Simulation summary

Ca₄Ag₂ZnGa (R3̄m), (112̄0) surface plane, 10.3 Å film by DFT-r2SCAN -> average nearest-neighbor distance 3.038 Å, geometric slab thickness excluding atomic radii 8.100 Å, shortest nearest-neighbor distance 2.966 Å